DFT results

We ran MACE-MPA-0 (machine-learned potential) on the (11-20) surface of Cd2HgZn2Se5 (space group R3m) (6.3 Å film) and found that its surface energy σ is 0.2 J m-2.
We ran r2SCAN on Co_Ni (site 2 of 3) in PdNi₆ (space group I4/mmm) (1-in-30 replacement) and found that its N(E) within ~0.4 eV of EF is 1.159 states/eV per atom, its spin polarisation near the Fermi level is -73.19 %, its total spin moment per cell is 25.1 Bohr magnetons and its maximum site-projected spin moment is 2.078 Bohr magnetons.
We ran rVV10 on Pu₂Pt₂In (space group P4/mbm) (remark: not the ground state) and found that its N(E) within ~0.4 eV of EF is 2.432 states/eV per atom, its spin polarisation near the Fermi level is 76.05 % and its maximum site-projected spin moment is 4.831 Bohr magnetons.
When neutral Cᵢ in ordered Si₁.₅Ge₀.₅C (space group Pmn2₁) (24-atom host supercell, chemical potentials taken from the elemental phases) is calculated with PBEsol, the defect formation enthalpy ΔHf is 1.7 eV.
When Ir3Si (space group I4/mcm) is calculated with r2SCAN+D3(BJ), the N(E) within ~0.4 eV of EF is 0.526 states/eV per atom.
We ran LDA on Rb₂LiMnH₆ (space group P3̄m1) and found that its maximum site-projected spin moment is 2.009 Bohr magnetons.
We ran PBEsol on neutral V_Ni in Ba₂NiGe (space group R3m) (28-atom host supercell, chemical potentials taken from the elemental phases) and found that its defect formation enthalpy ΔHf is 0.7 eV.
We ran PET-MAD-S 1.6 (machine-learned potential) on Ti₂IrRh₅ (space group I4/mmm) and found that its polycrystalline transverse sound velocity is 3.289 km/s and its Debye temperature derived from elastic moduli is 450.9 K.
When neutral Nb_Ir (next to 11 Ir and 1 Nb) in NbIr₈ (space group I4/mmm) (supercell of 27 atoms) is calculated with LDA, the N(E) within ~0.4 eV of EF is 0.909 states/eV per atom.
When neutral V_N (site 1 of 6) in HfZr₄NbN₆ (space group P3m1) (supercell of 36 atoms) is calculated with rMS-RPBEl, the N(E) within ~0.4 eV of EF is 0.342 states/eV per atom.
When neutral Fe_Ga in Fe₂NiGa inverse Heusler alloy (32-atom host supercell, chemical potentials taken from the elemental phases) is calculated with r2SCAN, the defect formation enthalpy ΔHf is 0.5 eV.
When neutral V_Ca (site 2 of 3) in Ca₃Y (space group P4/nmm) (32-atom host supercell, Ca-rich regime) is calculated with r2SCAN, the defect formation enthalpy ΔHf is 1.5 eV.
When Al_Si in ordered MgSn₀.₅Si₀.₅N₂ (space group I4̄) (-1.5% (001) epitaxial strain, dopant fraction 1/4) is calculated with AM05 (remark: doubtful: it includes the strain energy of another functional's geometry), the ΔE_sub is 2.5 eV.
We ran PBEsol on O_B (6-fold site) in ZrIr₃B₄ (space group P6₃/m) (1-in-16 replacement) and found that its ΔE_sub is 0.6 eV.
When the Pd₂NiAu(112̄0) surface (space group R3̄m) (9.6-Å-thick slab) is calculated with HISS (remark: doubtful: the cells may be in different spin or electronic states, so their differences needn't come from the stated change), the N(E) within ~0.2 eV of EF is 0.272 states/eV per atom, the spin polarisation near the Fermi level is -21.74 % and the maximum site-projected spin moment is 1.516 Bohr magnetons.
We ran PBEsol on neutral V_Br (2-fold site) in CsLaIn₂Br₆ (space group R3) (supercell of 30 atoms) and found that its total spin moment per cell is 1 Bohr magnetons and its maximum site-projected spin moment is 0.149 Bohr magnetons.